compound; symmetry; case; functional; remark; result
polar orthorhombic (Pca21) Hf0.5Zr0.5O2 with La on 12.5% of the cation sites and Ta on 12.5% of the cation sites; -; stress-free, one quasi-random Hf12Zr12La4Ta4O64 cell; r2SCAN+rVV10; the polar phase is strongly distorted; "effective coordination number of La 7.1; average length of bonds to La 2.393 angstrom; effective coordination number of Hf 6.3; average length of bonds to Hf 2.127 angstrom; effective coordination number of Zr 6.3; average length of bonds to Zr 2.140 angstrom"
gas-phase reaction CoCp(CO) + SiF(OH)(OSiH3)2 → CoH(OSiF(OSiH3)2)Cp(CO); -; "second reactant: a molecular model of a silanol beside a fluoride; surface modeled: silica"; PBE0-D3(BJ)//ωB97X-D3(BJ); not checked against measurements; enthalpy barrier at 298 K with respect to the free reactants on the triplet potential energy surface 107.4 kJ/mol
a 6-atom Ni cluster on Rh(111); -; lowest form found, unreacted with the surface; DFT-PBEsol; the same calculation in r2SCAN+rVV10 missed its lab check; "E_b/n relative to isolated adatoms (positive = attractive) 0.58 eV; reaction energy for cluster(N) → cluster(N−1) + isolated adatom, all adsorbed 0.88 eV; E_f/atom, referenced to the bulk metal 0.58 eV; average binding energy per atom of the supported cluster, free-atom reference (positive = bound) 4.88 eV; energy required to break up into separate 4- and 2-atom clusters on the surface 1.40 eV; energy required to break up into separate 3- and 3-atom clusters on the surface 1.30 eV"
initially bare monoclinic HfO2(-111), then modified (O replaced by 2 F: 0.8 per nm²); -; recoil ejection of HfF from the surface, kick along the outward normal to the group HfF as a whole with ligands that it shared with its neighbours, which has 5 Hf-O, 1 Hf-F and 1 F-Hf bonds to the surface and whose Hf lies 1.23 Å below the highest atom, 1.31 nm² cell at 0 K; DFT-r2SCAN; -; "mean length of its Hf-O bonds to the surface (before the kick) 2.11 Å; length of the Hf-F bond anchoring it to the surface prior to recoil 2.78 angstrom; length of the F-Hf bond anchoring it to the surface prior to recoil 2.13 angstrom; Hf-F bond length within the group (before the kick) 2.14 Å; group Bader charge q_Bader before recoil 1.91 e; initial Bader charge of the Hf recoil atom 2.67 e"
methylated amorphous SiO2 with 2.8 Si-CH3/nm² and 1.4 OH/nm² (model of SiOCH); -; "MoCl5 adsorbed on a full inhibitor layer of bis(dimethylamino)dimethylsilane (bound by SiMe2(NMe2)2 + H* → SiC4H12N* + C2H7N; 0.7 per nm²), lateral cell area: 1.45 nm²"; optB88-vdW//r2SCAN+rVV10; "not checked against measurements; one patch of a glass that a learned potential made; the adsorbed precursor is ionized, so this holds only at about one per cell; the slab may have a lower form"; molecular adsorption energy (negative if bound) -1.03 eV
amorphous In-Ga-Zn oxide (In:Ga:Zn = 5:1:6); -; "Zn atom (neighbours O at 1.90, 1.98 and 2.00 Å; nearest metal Zn at 2.80 Å; 1.89 Å from the defect) with the most spin in its sphere at an O vacancy holding one H (charge 0; as H on metal; the missing O was bonded to 1 In and 3 Zn; nearest metals Zn at 1.9 Å, Zn at 2.0 Å, In at 2.2 Å, Zn at 2.2 Å and Zn at 3.1 Å)"; DFT-r2SCAN; "not checked against measurements; a learned potential made the glass; it may ionize in a larger cell; the isotropic part lacks core polarization; this form is never the stable one in HSE06"; "isotropic HFCC of ⁶⁷Zn 249 MHz; principal ⁶⁷Zn HFCC (smallest in magnitude) 240 MHz; intermediate-magnitude principal value of the ⁶⁷Zn hyperfine tensor 242 MHz; ⁶⁷Zn hyperfine tensor eigenvalue of greatest magnitude 265 MHz"
β-phase Si3N4(0001) with surface group densities of 6.0 nm⁻² (NH2) and 6.0 nm⁻² (NH); -; reaction N-H* + SiI4 → N-SiI3* + HI (first ligand exchange), 1.50 nm² slab cell; HSE06-D3(BJ)//r2SCAN+rVV10 with a ωB97M-V cluster correction; not checked against measurements; "pre-reaction adsorption energy, negative when bound -0.66 eV; E_rxn (separated products vs. separated reactants) -0.64 eV; reaction energy ΔE, separated reactants → adsorbed products (before desorption) -1.13 eV; energy of desorption of the gaseous product 0.49 eV"
ScGe; Cmcm; -; DFT-HSE06; not checked against measurements; "Sharvin conductance per unit area through the (111) plane 0.562 ×10¹⁵ S/m²; orientation-averaged ballistic conductance per unit area 0.471 ×10¹⁵ S/m²"
T-phase (P42/nmc) ZrO2 (101) film with 5 layers of metal ions and vacuum on both sides; -; 3.6 × 3.6 × 5.2 Å cell setting, -3% equibiaxial strain, adsorbate-free; LDA on r2SCAN+rVV10 geometries; not checked against measurements; "surface energy per unit area (mean of both faces, relative to the equally strained crystal) 1.08 J/m^2; relative energy (unstrained monoclinic P21/c bulk taken as zero) 383.8 meV per cation; parent-crystal energy at the film's strain, referenced to the bulk monoclinic P21/c phase at zero strain 94.9 meV per cation; magnitude of the vacuum-level offset between the two faces 0.01 eV"
tetragonal Bi2PdO4; No. 108; r2SCAN-relaxed structure; r2SCAN+SOC; it has a gap, or nearly one, in some functional, so may be no metal; "Sharvin conductance per unit area through the (001) plane 0.107 ×10¹⁵ S/m²; Sharvin conductance per unit area through the (100) plane 0.0958 ×10¹⁵ S/m²; Sharvin conductance per unit area through the (110) plane 0.0958 ×10¹⁵ S/m²; Sharvin conductance per unit area through the (101) plane 0.109 ×10¹⁵ S/m²; Sharvin conductance per unit area through the (111) plane 0.110 ×10¹⁵ S/m²"
Mo substituting for Si at the coincidence interface of tetragonal MoSi2(110) with bcc Ta(110); -; a single antisite atom per 1.06 nm², 3:7 in-plane cell ratio, misoriented by 24.7°, Ta strained 1.4%/-3.1%; DFT-r2SCAN; "not checked against measurements; an idealized interface, with no sites tried inside the Ta; the conductor would break within itself first"; free-surface segregation energy from a substitutional site in bulk MoSi2 (negative if bound) (antisite atom on the Ta fracture surface) -1.31 eV
clean Cu(111) surface; -; "reaction HfCp(NMe2)3 → C11H22HfN3* + H* (by C-H scission; HfCp(NMe2)3 = (cyclopentadienyl)tris(dimethylamido)hafnium) at a full inhibitor layer of methanesulfonic acid (bound by MeSO3H → CH3SO3* + ½ H2; 5.4 per nm²), lateral cell area: 1.48 nm²"; optB88-vdW//r2SCAN+rVV10; "not checked against measurements; a spectator ligand has slipped on or left its metal; the inhibitors move aside, over an unknown barrier; the reference layer relaxed to a lower form"; adsorbed-product state energy with respect to the isolated reactants -0.21 eV
near-interface Si dangling bond with two Si and one O back-bonds at SiO2 on Si-strained Si0.75Ge0.25(001); -; 0.7 Å into the Si0.75Ge0.25 from interface 2, total charge 0, reaction: Si• + H2O → Si-OH + H; DFT-HSE06; "one path at one site in one model; the released atom ends up bonded, not free; an end point may not be fully relaxed; more than one step, with one saddle converged; not checked against measurements"; reverse barrier 1.03 eV
a-InGaZnO4; -; O atom (neighbours Ga at 1.82 Å (which has 4 O), Zn at 2.04 Å (5 O), In at 2.10 Å (5 O)), defect-free quenched configuration #5; DFT-r2SCAN; "not checked against measurements; a learned potential made the glass"; O 1s binding energy shift in the initial-state approximation, relative to the O mean in the pristine film -0.18 eV
amorphous mixed oxide of indium, gallium and zinc in the atomic proportions 5:1:3; -; "In atom (neighbours O at 2.11, 2.14, 2.15, 2.17 and 2.18 Å; nearest metal Ga at 3.17 Å; 2.36 Å from the defect) at an O vacancy (charge +2; the missing O was bonded to 4 In; nearest metals In at 2.1 Å, In at 2.4 Å, In at 2.5 Å, In at 2.6 Å and Zn at 3.7 Å)"; r2SCAN ΔSCF; "not checked against measurements; a learned potential made the glass; without the cell's charged background, about 0.2 eV higher per unit of positive charge"; In 3d core-level shift (CLS) from the mean In binding energy in the pristine film 0.33 eV
gas-phase reaction GeMe3(Me-amd) → GeMe2(Me-amd) + Me; -; Me-amd: N,N'-dimethylacetamidinato; PBE0-D3(BJ); -; "reactant Ge-C distance to the leaving group 1.956 angstrom; summed Wiberg-Mayer bond order to the departing ligand 0.89; relaxed force constant of the dissociating bond 249 N/m; Q_Bader(L), L = leaving ligand, reactant geometry -0.42 e; non-ZPE-corrected dissociation energy to fragments in their unrelaxed geometries 382 kJ/mol"